{"compound": "gaseous HfCl2I", "system": "name: dichloroiodohafnium", "method": "ωB97M-V//ωB97X-D3(BJ)", "Hf 5d share of the extra electron's orbital in the relaxed anion [%]": 56, "Hf 6s share of the extra electron's orbital in the relaxed anion [%]": 38, "share of the extra electron's orbital in the relaxed anion that lies outside the free atoms' occupied shells [%]": 6, "root-mean-square radius of the extra electron's orbital in the relaxed anion [Å]": 2.0}
{"compound": "SiO₂ (amorphous, 4.1 surface OH per nm²)", "system": "surface O atom (bonded to Si; accepting an H bond from N, accepting an H bond from O; 0.1 Å below the adsorbate-free surface's top heavy atom) beside reacted NEt3 (turned into C6H16N (with H from the slab, with no bond to the surface)), coverage 0.69 per nm²", "method": "r²SCAN on r²SCAN+rVV10 geometries", "remark": "one small patch, and a learned potential made the glass; the surface is metastable, as it has a lower form; other products may be lower", "Bader charge of O (ground state) [e]": -1.51, "Bader charge of O (with the core hole, counting its charge) [e]": -0.84}
{"compound": "C on Si's site near the interface of nitrided SiO2 on 4H-SiC(11-20)", "system": "0.9 Å into the 4H-SiC from interface 2, at a site bonded to 1 C + 2 N + 1 O", "method": "HSE06 hybrid DFT", "remark": "one site in one model; one charge is only metastable; this method missed its lab check; includes rebonding", "vertical level above valence band of 4H-SiC (charge -1 to 0) [eV]": 2.23, "relaxation energy after the vertical transition (charge -1 to 0) [eV]": 1.40, "mass-weighted displacement ΔQ between the charge states (0/-1) [amu^½ Å]": 3.9}
{"compound": "pseudomorphic Ti/W(110)", "system": "2 monolayers", "method": "r²SCAN+rVV10", "work function [eV]": 4.25, "shortest distance from the first layer to substrate W [Å]": 2.78, "magnitude of the top layer's Hirshfeld spin moment per atom [μB]": 1.32, "top layer's d-band centre relative to the Fermi level [eV]": 1.44}
{"compound": "hydrogenated amorphous silicon carbonitride (SiCN:H) with 39% H (modelled as Si36N22C28H54)", "system": "reaction Si-C + HF → Si-F + H-C of one molecule with one Si-C bond, at one 1.92 Å bond picked for a low transition state, with the attacked Si bonded to 2 N and 2 C, and the leaving C to 1 H and 3 Si at angles of 93°, 102° and 146° to the bond, before the molecule comes", "method": "r²SCAN+rVV10", "remark": "the glass is a bond-switching model", "Bader charge of the attacked Si [e]": 2.87, "Bader charge of the leaving C [e]": -2.11}
{"compound": "low-density amorphous structure of InGaZnO₄ at 4.75 grams per cubic centimetre", "system": "Ga atom (bonded to 4 O; 3.34 Å from the defect) at interstitial H (charge +1; as a hydroxyl; nearest metals Ga at 2.4 Å, In at 2.6 Å, Zn at 2.8 Å, Ga at 3.2 Å and Zn at 3.3 Å)", "method": "r2SCAN meta-GGA", "remark": "not checked against measurements; a learned potential made the glass; without the cell's charged background, about 0.2 eV higher per unit of positive charge; with the core hole its sign may differ", "initial-state Ga 1s binding-energy shift (relative to its element's mean in the defect-free film) [eV]": -0.18, "initial-state Ga 1s binding-energy shift (relative to the same atom without the defect) [eV]": 0.14}
{"compound": "gas-phase dissociative ionization e⁻ + SbH2(tBu) → SbH2⁺ + tBu + 2 e⁻", "method": "ωB97M-V//ωB97X-D3(BJ)", "remark": "not checked against measurements", "thermochemical threshold energy at 0 K [eV]": 10.67}
{"compound": "unmodified molybdenum (110)", "system": "ordered monolayer of the phosphonic acid C10H6F17O3P (R-PO(OH)2 → RPO3H* + ½ H2, R = 1H,1H,2H,2H-perfluorodecyl), 2.86 molecules per nm², 1 per cell", "method": "BEEF-vdW on rev-vdW-DF2 geometries", "remark": "this kind of calculation missed its lab check; such changes were mostly too negative", "change in work function on coating [eV]": -0.72}
{"compound": "wurtzite AlN", "system": "nitrogen on the aluminum site, charge -3, spin 1/2, about C1 symmetry, nucleus: Al with 4 N at 1.81 to 1.90 Å, 2.33 Å from the atom with the most spin", "method": "PBEsol on HSE06 geometries", "remark": "the isotropic part lacks core polarization", "isotropic ²⁷Al hyperfine coupling a [MHz]": 7.07, "axial ²⁷Al hyperfine coupling b (A∥ = a + 2b) [MHz]": 1.96}
{"compound": "gas-phase dissociative ionization e⁻ + HNEtMe → NEtMe⁺ (rearranged) + H + 2 e⁻", "system": "parent molecule: ethylmethylamine", "method": "CCSD(T)//ωB97X-D3(BJ)", "thermochemical threshold energy at 0 K [eV]": 9.17}
{"compound": "MoH₅ + H⁻ channel of DEA to gaseous MoH₆", "method": "ωB97M-V//ωB97X-D3(BJ)", "remark": "not checked against measurements", "thermochemical threshold energy at 0 K [eV]": 1.77}
{"compound": "F/NH-terminated β-Si₃N₄(0001) (6.0 F/nm², 6.0 NH/nm²) after adsorption of 4.0 HF/nm²", "system": "1.50 nm² cell", "method": "r²SCAN+rVV10", "remark": "a rebuilt layer, which a real surface needn't reach", "mean Bader charge before the modification (surface Si bonded to 1 F of the added atoms) [e]": 3.22, "mean Bader charge after the modification (surface Si bonded to 1 F of the added atoms) [e]": 3.26, "mean length of the intact back bonds to N before the modification (surface Si bonded to 1 F of the added atoms) [Å]": 1.737, "mean length of the intact back bonds to N after the modification (surface Si bonded to 1 F of the added atoms) [Å]": 1.719}
{"compound": "As dangling bond, one As, one Ga and one In backbond, near the Al₂O₃/In₀.₅Ga₀.₅As(001) interface with As-terminated In₀.₅Ga₀.₅As", "system": "1.3 Å into the In0.5Ga0.5As from interface 2, the lower As-terminated (001) face of In0.5Ga0.5As against Al2O3", "method": "HSE06 hybrid DFT", "remark": "one site in one model", "net spin moment (charge state 0) [μB]": 1, "length of the As atom's shortest bond, to As (charge state 0) [Å]": 2.452, "intrinsic atomic orbital (IAO) charge of the As atom (charge state 0) [e]": 0.04, "largest Hirshfeld spin of one atom, on As (charge state 0) [μB]": 0.58}
{"compound": "gaseous SnMe3(NHtBu)", "system": "name: (tert-butylamido)trimethyltin", "method": "ωB97X-D3(BJ)", "Hirshfeld charge on the Sn atom [e]": 0.54, "Hirshfeld charge on each methyl ligand [e]": -0.12, "Hirshfeld charge on the tert-butylamido ligand [e]": -0.17}
{"compound": "SiH3(NMe2) adsorbed on 4H-SiC(0001), with one H on each top Si atom", "system": "coverage 1.02 per nm², intact", "method": "HSE06-D3//r²SCAN+rVV10", "remark": "not checked against measurements", "adsorption energy (negative if bound) [eV]": -0.45}
{"compound": "first transition state (TS1) along the pathway by which H₃PO₄ breaks the In–Sb bond of InCl₂(H₂O)-SbH₂ (a cluster representing InSb) in water", "system": "3 further explicit waters, etchant at 1 mol/L, a path on which the metal first binds the new group; at this point: In-O forms", "method": "B3LYP-D4/C-PCM", "In-Sb distance (bond to the leaving group) [Å]": 2.784, "magnitude of the imaginary frequency [cm-1]": 34, "In-O distance (forming bond) [Å]": 2.660, "angle between the forming bond and the bond to the leaving group [degrees]": 85}
{"compound": "neutral Si–Ge bond hydrolysis in SiH₂(OH)–Ge(SiH₃)₃ (SiGe cluster model) in water", "system": "3 further explicit waters, in pure water, associative path", "method": "ωB97M-V/SMD//B3LYP-D4", "remark": "this method missed its lab check; ωB97M-V's barriers for Ge and SiGe are far above those from measured etch rates", "Gibbs energy barrier at 25 °C (largest rise from the reactants or any minimum reached first) [kJ/mol]": 55.1, "log10 of the Eyring rate per bond in s⁻¹ (25 °C, in pure water)": 3.1}
{"compound": "pair of neutral He and Te atoms in vacuum", "system": "lowest electronic state found, relative to the separate atoms", "method": "scalar-relativistic r²SCAN", "remark": "not checked against measurements", "interaction energy (0.35 Å apart) [eV]": 624.8, "interaction energy (0.4 Å apart) [eV]": 445.3, "interaction energy (0.45 Å apart) [eV]": 327.7, "interaction energy (0.5 Å apart) [eV]": 247.9, "interaction energy (0.6 Å apart) [eV]": 149.8, "interaction energy (0.7 Å apart) [eV]": 93.07}
{"compound": "gas-phase dissociative ionization e⁻ + ZrMeCl → ZrCl⁺ + CH3 + 2 e⁻", "method": "ωB97M-V//ωB97X-D3(BJ)", "remark": "not checked against measurements; a ground state's spin is unsure", "thermochemical threshold energy at 0 K [eV]": 9.64}
{"compound": "anatase TiO2 with 1 N for O and 1 F for O in 16 formula units", "system": "lowest arrangement found, stress-free, space group Pmm2, the ideal anatase cell's axes a ≤ b", "method": "PBEsol on r²SCAN+rVV10 geometries", "remark": "this method missed its lab check", "optical permittivity along a": 6.82, "optical permittivity along b": 6.79, "optical permittivity along c": 6.30}
{"compound": "the gas-phase dissociative electron attachment e⁻ + MoSCl2 → MoSCl⁻ + Cl", "method": "B2GP-PLYP-D3(BJ)//ωB97X-D3(BJ)", "remark": "not checked against measurements; spin-contaminated", "thermochemical threshold energy at 0 K [eV]": 2.31}
{"compound": "amorphous InGaZnO_x (In/Ga/Zn molar ratio 1/2/1)", "system": "O atom (bonded to 2 Ga and 1 Zn; 3.12 Å from the defect) at an O vacancy (charge +2; the missing O was bonded to 3 Ga; nearest metals Ga at 2.0 Å, Ga at 2.1 Å, Ga at 2.2 Å, Zn at 2.7 Å and Zn at 3.1 Å)", "method": "HSE06 on r²SCAN geometries", "remark": "such values missed their lab check; a learned potential made the glass", "quadrupole coupling C_Q of ¹⁷O [MHz]": 5.55}
{"compound": "the gas-phase reaction Rh2Cl2(PF3)4 → Rh2Cl2(PF3)3 + PF3", "method": "CCSD(T)//PBE0-D3(BJ)", "remark": "not checked against measurements", "reaction enthalpy at 298 K [kJ/mol]": 217.0}
{"compound": "Ta(C₂H₅)Cl₄(ads) → Ta(C₂H₄)Cl₄(ads) + H(ads) on Al-terminated Al₃Ta(110)", "method": "rev-vdW-DF2", "remark": "the barrier may be too low, as DFT didn't follow the whole path", "C-H distance in the transition state (breaking bond) [Å]": 1.56, "magnitude of the transition state's imaginary frequency (rigid slab) [cm-1]": 805, "net Bader charge on the adsorbate in the transition state [e]": -2.15, "zero-point correction to the forward barrier [eV]": -0.11}